Simulation summary

With hybrid DFT (HSE06), we obtain for a vacancy–B defect pair (Vac_Si–B_Si) in 3C-silicon carbide (3C polytype, charge -1, spin 1, about Cs symmetry, nucleus: C with 3 Si at 1.84 Å, with the most spin) (remark: the ground state is unsure; may be spin-contaminated) a ¹³C isotropic hyperfine parameter a_iso of 56.7 MHz, an axial component b of the carbon-13 hyperfine tensor (A∥ = a + 2b) of 29.6 MHz, a ∫(ρ↑ − ρ↓) dV over the atom's Voronoi cell of 0.694 electrons, a s contribution to the site's PAW-sphere spin magnetisation of 0.027 electrons and a local p-channel spin population (PAW-sphere projection) of 0.338 electrons. With HSE06+D3(BJ)//r²SCAN+rVV10, we obtain for Au_6 on clean rutile TiO2(110) (lowest-energy geometry found, no chemical reaction with the support) (remark: the same calculation in r2SCAN+rVV10 missed its lab check; depends on the slab's thickness) a cluster binding energy per atom vs. separated adatoms on the surface (positive = bound) of 1.51 eV, a cohesive energy per atom of the adsorbed cluster, including its bonding to the surface, vs. free atoms (positive = bound) of 2.33 eV and an E_4 + E_2 − EN (adsorbed clusters, N the total number of atoms) of 0.70 eV. With PBEsol on rescaled r²SCAN geometries, we obtain for a free-standing 0.84 nm thick (10-10) film of MoP (P-6m2) (6 atomic layers, unlike faces with the top one P-terminated, with 9.7 O atoms/nm² adsorbed in an ordered layer on the top face, 300 K, current along [0001]) (remark: not checked against measurements) a Sharvin conductance per unit width with EF shifted by -0.2 eV of 8.43 G₀/nm, a Sharvin conductance per unit width with EF shifted by -0.1 eV of 6.41 G₀/nm, a Sharvin conductance per unit width with EF shifted by +0.1 eV of 4.25 G₀/nm and a Sharvin conductance per unit width with EF shifted by +0.2 eV of 4.20 G₀/nm. Calculations on a S–Ag defect pair (S_O–Ag_Zn) in zinc oxide (charge 0, spin 1/2, about C3v symmetry, nucleus: Zn with 4 O at 1.97 to 2.02 Å, 4.69 Å from the atom with the most spin) with PBEsol on HSE06 geometries (remark: the isotropic part lacks core polarization) yield an a_iso(⁶⁷Zn) of 5.23 MHz and an axial component (A∥ − A_iso)/2 of the ⁶⁷Zn hyperfine tensor of 0.69 MHz. Calculations on the band of the symmetric C-H stretch of CH3 bonded to Si (3 modes per cell) at the reacting site before the step O-SiMe3* + SiH2Cl2 → O-SiH2Cl* + SiMe3Cl (earlier: SiMe3(NMe2) binds at O-H and loses NMe2 as HNMe2) on α-cristobalite SiO2(101) surface with 4.9 single silanol groups per nm² (cell covering 1.6 square nanometres) with DFT-PBEsol (remark: not checked against measurements) yield an IR intensity per cell from the dynamic dipole normal to the surface of 1.6 km/mol. Calculations on the reactant complex of the gas-phase insertion WOCl4 + GeH2 → WO(GeH2Cl)Cl3 (singlet) with PW6B95-D3(BJ)//ωB97X-D3(BJ) (remark: not checked against measurements) yield a ΔH(298 K) relative to separated reactants of -108.9 kJ/mol. Calculations on the band of the Si-Si stretch of SiH3 bonded to Si (mixed with the motion of the slab's own bonds; one mode per cell) at the reacting site after the step Si2H6(g) → Si2H5* + H* (at the two atoms of one dimer (bare Si and bare Si)) on clean Si0.25Ge0.75(001)-2×1 slab (cell covering 2.5 square nanometres) with r²SCAN+rVV10 (remark: not checked against measurements; the product may have lower forms) yield an IR intensity per cell from the dynamic dipole normal to the surface of 0.1 km/mol. Calculations on the gas-phase ligand-transfer reaction leading from RhCl3 + Al(N(CH3)2)3 to Rh(N(CH3)2)Cl2 + Al(N(CH3)2)2Cl with ωB97X-D3(BJ) (remark: a ground state's spin is unsure) yield an entropy change of the reaction at 298 K and 1 bar of 38.5 J/(mol K) and a reaction zero-point energy change ΔE_ZPE of -1.1 kJ/mol. With ωB97M-V//ωB97X-D3(BJ), we obtain for the gas-phase dissociation YH(OiPr)2⁺ (rearranged) → Y(OiPr)2⁺ + H (remark: not checked against measurements) a dissociation energy D_0 of 1.14 eV. Calculations on a Ta interstitial (Ta_i) in theta-alumina (C2/m) (minimum-energy geometry along the jump path) with DFT-PBEsol (remark: a rival form or path lies close; not checked against measurements) yield a relaxation volume at charge +2, Fermi level at the top of the valence band of 22.8 Å^3 and a ΔV_rel (q = +2, EF = EC) of 37.1 Å^3. Calculations on an N atom (bonded to 2 C and Si) of intact adsorbed SiH(NMe2)3 on uncovered, distorted (100) face of TaN in its cubic phase (adsorbed at an areal density of 0.65/nm²) with r²SCAN on r²SCAN+rVV10 geometries (remark: the thin slab distorts; the surface is metastable, as it has a lower form; the hole is probably overscreened in this small cell) yield a final-state Bader charge of N, including the core-hole charge of -1.32 e and an adsorbate's uptake of Bader electrons in response to core ionisation (overstates the charge transfer) of 0.57. With r²SCAN ΔSCF on r²SCAN+rVV10 geometries, we obtain for a C atom (in C4H10N; bonded to 2 H, N and C; one of 2 alike) of reacted Hf(NEt2)4 (split into C12H30HfN3 (on O) and C4H10N (on Mo)) on Mo(110) surface with a 1/2 ML (2×1) oxygen overlayer in threefold sites (adsorbed at an areal density of 0.55/nm²) (remark: not checked against measurements; other products may be lower) a core-level C 1s binding-energy shift (relative to C bonded to 2 H, N and C in gaseous Hf(NEt2)4, a mean over 8 such atoms, after adding the adsorbate-free surface's work function) of -0.43 eV, an initial-state part of the C 1s shift (relative to C bonded to 2 H, N and C in gaseous Hf(NEt2)4, a mean over 8 such atoms, after adding the adsorbate-free surface's work function) of 1.40 eV and a final-state (screening) part of the C 1s shift (relative to C bonded to 2 H, N and C in gaseous Hf(NEt2)4, a mean over 8 such atoms, after adding the adsorbate-free surface's work function) of -1.83 eV. Calculations on an ordered alloy with Y on 1 of 4 Al sites in AlN (P63mc) (wurtzite structure, neutral Al3YN4 cell of symmetry P3m1, Y fills whole (0001) planes, in tension along [0001], other stresses relaxed) with DFT (r2SCAN) (remark: the cell distorts with no load, and only one orientation of that was followed; a plane has slipped, so the cell is no longer wurtzite) yield a bond distance r_Al–N (bond with the largest elongation, ε_tensile = 12.5%) of 2.056 angstrom, a bond distance r_Al–N (bond with the largest elongation, ε_tensile = 13.8%) of 2.083 angstrom, a bond distance r_Al–N (bond with the largest elongation, ε_tensile = 15%) of 2.108 angstrom, a bond distance r_Al–N (bond with the largest elongation, ε_tensile = 16.2%) of 2.131 angstrom and a bond distance r_Al–N (bond with the largest elongation, ε_tensile = 17.5%) of 2.137 angstrom. With hybrid DFT (HSE06), we obtain for Si on Ga's site next to a vacancy of P in zinc-blende GaP (F-43m) (charge +1, spin 1/2, about Cs symmetry, nucleus: P with 4 Ga at 2.35 to 2.38 Å, 5.89 Å from the atom with the most spin, mean of 2 alike) (remark: this charge is never the stable one; the isotropic part lacks core polarization) an isotropic ³¹P hyperfine coupling constant of 81.5 MHz and a b(³¹P) (A∥ = a + 2b) of 14.4 MHz. Calculations on the reaction 1/2 H2(g) → H(surface) on rutile SnO2(110), initially clean, with 1.6 adsorbed H per nm² (simulation cell with a 1.29 nm² cross-section parallel to the surface) with RPBE//r²SCAN+rVV10 (remark: not checked against measurements; electrons probably enter the slab's conduction band, so it's sensitive to the cell and method; sensitive to the slab's thickness) yield a mean differential reaction energy over the range from zero to this coverage of -1.04 eV. Calculations on Ca-Hf co-doped wurtzite AlN with 16.7% Ca and 16.7% Hf on the cation sites ((0001) film, in-plane biaxial strain -3%, a single quasi-random Al32Ca8Hf8N48 configuration, best (lowest) unconstrained path found for reversing P in 48 f.u.) with r²SCAN+rVV10 (remark: not checked against measurements) yield an activation barrier for ferroelectric switching of 60.2 meV per formula unit.